the third transition state in the aqueous cleavage of the Si-C bond of SiF3-CH3 (a cluster model of a low-k organosilicate) by F⁻ (1 further explicit water, etchant at 1 mol/L, associative path; at this point: Si-C breaks and H transfer) was studied in B3LYP-D4/C-PCM, where its length of the Si–C bond to the leaving group equals 2.150 Å and its magnitude of the imaginary vibrational frequency equals 1479 cm⁻¹.